At the HSE06 ΔSCF on r2SCAN geometries level, an Au atom occupying a Zn lattice site (AuZn) in cubic ZnSe (charge -1, atom: Zn with 4 Se at 2.41 to 2.47 Å, 4.0 Å from the defect) (remark: such values missed their lab check, which had only other elements) shows a Zn 2p core-level shift (CLS) referenced to the ideal bulk crystal of -0.43 eV. According to r2SCAN meta-GGA, a Ga–Zr defect pair (GaAl–ZrAl) in w-AlN (charge +1) (remark: such values missed their lab check, which had only other elements) has an initial-state Al 2p BE shift vs. pristine bulk (one atom at 3.9 Å from the defect center, lower-valued of 2 distinct environments there) of 0.34 eV, an Al 2p BE(defective) − BE(pristine), initial state only, single atom, higher-valued of 2 kinds of site at 3.9 Å from the defect centre of 0.54 eV, an Al 2p BE(defective) − BE(pristine), initial state only, 2-atom mean for the lower-valued of 2 kinds of site at 4.5 Å from the defect centre of 0.28 eV and a mean Al 2p BE shift vs. defect-free bulk in the initial-state approximation (2 atoms 4.5 Å from the defect centre, higher-valued of 2 groups at this distance) of 0.53 eV. At the HSE06//r2SCAN+rVV10 level, initially clean α-Al2O3(0001) after 1:2 replacement of oxygen by fluorine (10.2 O nm⁻² replaced) (1.37 nm² cell) (remark: a rebuilt layer, which a real surface needn't reach) shows a lowest unoccupied state in the upper half of the slab, referenced to the vacuum level of -2.43 eV. According to HSE06 hybrid DFT, an O vacancy near the interface of SiO2 on Si3N4 (model 2) (3.2 Å into the amorphous SiO2 from interface 1, at a site bonded to 2 Si) (remark: one site in one model; this method missed its lab check) has an isotropic part of the 29Si hyperfine tensor at the atom with the largest spin, charge state -1 of -1014.0 MHz. According to rev-vdW-DF2, 5-atom Zn cluster on clean Si(100), p(2×2) asymmetric-dimer reconstruction (unreacted with the surface) (remark: the same calculation in r2SCAN+rVV10 missed its lab check) has an E(heaped or upright) − E(flat-lying) of 0.52 eV. At the r2SCAN molecular dynamics level, a recoiling O atom in HfO2 (monoclinic baddeleyite structure, axes a < b < c, β = 99°, bonded to 3 Hf, 192-atom cell at 0 K, kicked about 3° off [001], 69° from pointing at a bonded neighbour, on a line that passes 1.0 Å from the O atom 2.6 Å ahead) (remark: this method missed its lab check in oxides; may be off, as a trajectory didn't conserve energy well) shows a threshold displacement energy for any permanent damage of 23.7 eV and a minimum recoil energy to create a vacancy–interstitial pair of either the recoiling atom or another atom of 23.7 eV. According to r2SCAN ΔSCF on r2SCAN+rVV10 geometries, a C atom (in a molecule with no bond to the surface; bonded to 3 H and Si; one of 2 alike) of intact adsorbed SiMe2(OMe)2 on α-cristobalite SiO2(101) slab with single (Q3) silanols at a coverage of 4.9 nm⁻² (coverage 0.61 per nm²) (remark: its lab check passed, but had no case like this) has an EB(C 1s) (adsorbate-free surface E_vac = 0, calibrated to one experimental line) of 290.07 eV. At the r2SCAN meta-GGA level, V_As close to the interface of Al2O3 and As-terminated GaAs(001) (3.6 Å into the GaAs from interface 1, the upper As-terminated (001) face of GaAs against Al2O3, at a site bonded to 4 Ga) (remark: one site in one model; one charge is only metastable; the same calculation in HSE06 missed its lab check) shows a (+3/+2) charge transition level above the VBM of GaAs of -0.01 eV. At the r2SCAN+rVV10 level, a vacuum-separated HfO2 (100) slab containing 6 cation planes and constructed from the non-centrosymmetric orthorhombic structure (space group Pca2_1) (polar axis c, 1×2 cell, bare, doped with 1 Ca for Hf and 1 O vacancy per 51 Å² cell, dopants in the middle layers) (remark: not checked against measurements; the doped film is only metastable; includes a rearrangement of a face) shows an E_sol(Ca) per Ca, rocksalt CaO absorbed, monoclinic HfO2 expelled of 1.396 eV per Ca and a doping-induced change in vacuum-level offset (absolute value) of 0.53 eV. At the PBE0-D3(BJ)//ωB97X-D3(BJ) level, the gas-phase dissociation BCpMe2 → BMe2 + Cp (remark: not checked against measurements) shows a bond dissociation energy (BDE) at 0 K of 3.54 eV. According to RPBE on rescaled r2SCAN geometries, a free-standing 0.46 nm diameter [110] nanowire of PtAl2 [Fm-3m] (4 atoms per repeat, as Al3Pt, 300 K, current along the wire) (remark: not checked against measurements) has a conductance in the ballistic limit of 3.97 G₀, a G_ballistic/A of 1.83 ×10¹⁵ S/m², a (G_bal/A)/(G_bal/A)_bulk of 2.11 and a conductivity relative to bulk at the same constant relaxation time of 1.52. According to harmonic transition-state theory on r2SCAN+rVV10//rev-vdW-DF2, the transfer of one chlorine atom from NiCl2* to the surface, leaving NiCl*, on I-modified NiSi(111) (Ni/Si-terminated, 5.2 preadsorbed I/nm²) (1.16 nm² cell) (remark: the same calculation in rev-vdW-DF2 missed its lab check on clean surfaces' barriers; the layer rearranges into a higher form than its reference, and a lower one may exist; the barrier may be too high, as the path starts above the reactants' lowest state; the saddle has no imaginary mode on a rigid slab; the saddle is mainly another motion than the bond's breaking) has a log10 of the backward rate constant in site⁻¹ s⁻¹ at 300 °C and unit coverages of 3.2. According to harmonic transition-state theory on RPBE//rev-vdW-DF2, Ta(CH3O)5(NH2)* dissociation into Ta(CH3O)5* + NH2* on the nitrogen-terminated (10-11) surface of ε-TaN has a log10 k_fwd (s⁻¹) at 200 °C of 9.9, a log10 k_fwd (s⁻¹) at 300 °C of 10.4, a log10 k_fwd (s⁻¹) at 400 °C of 10.8 and a log10 of the backward rate constant in site⁻¹ s⁻¹ at 300 °C and unit coverages of -12.2. According to rev-vdW-DF2, the reaction Si2H6* → 2 SiH3* on Mo(321) precovered with 6.3 I per nm² (1.11 nm² cell) (remark: not checked against measurements; the layer rearranges into a higher form than its reference, and a lower one may exist; an adsorbate has partly split; an adsorbed state may be short-lived; it may split as it lands) has a reaction energy with each species adsorbed separately of -1.69 eV. At the HSE06 ΔSCF on r2SCAN+rVV10 geometries level, a surface O atom (bonded to H and Ga, and to Al of the adsorbate; 0.2 Å below the adsorbate-free surface's top heavy atom; one of 2 alike) beside the adsorbed product of the step O-H* + AlMe2(OiPr) → O-AlMe(OiPr)* + CH4 on hydroxylated β-Ga2O3(010), with 5.8 terminal OH and 5.8 bridging OH per nm² (coverage 0.73 per nm²) (remark: its lab check passed, but had no case like this; the product may have lower forms) shows an EB(O 1s) (adsorbate-free surface E_vac = 0, calibrated to one experimental line) of 537.12 eV and an EB(O 1s) − EB(substrate O 1s) of 1.37 eV. At the r2SCAN on PBEsol geometries level, antisite disorder in Zr3Al [Pm-3m] (long-range order parameter 0.74, where 1 is ordered and 0 random) shows a density of states at the Fermi level of 0.86 states/(eV atom) and a ΔE per atom with respect to the ideal crystal of 0.072 eV atom⁻¹.